1. PbSi₄C₃Ge₂ (P3m1): GGA-PBE (remark: doubtful: it includes the strain energy of another functional's geometry) ΔHf 0.1 eV/atom
2. tetragonal TiCaO₃ (I4/mcm): r2SCAN meta-GGA ΔHf -3.5 eV/atom; vs experimental value: TiCaO3 (Pnma): formation enthalpy -1660.6 kJ/mol (298 K)
3. OsBC (P63mc): optB86b-vdW (remark: doubtful: it includes the strain energy of another functional's geometry) ΔHf 0.5 eV/atom
4. AlBiGaScO₆ (R3): SevenNet-l3i5 (machine-learned potential) ΔHf -2.3 eV/atom
5. GeSiCSn (P3m1): rev-vdW-DF2 ΔHf 0.4 eV/atom
6. Hf2CS2 (I4/mmm): DFT-LDA ΔHf -0.9 eV/atom
7. sudburyite (PdSb), starting from the P63/mmc structure: GGA-PBE ΔHf -0.4 eV/atom
8. CoCdLi₂F₇ (Ima2): PBE+U ΔHf -2.6 eV/atom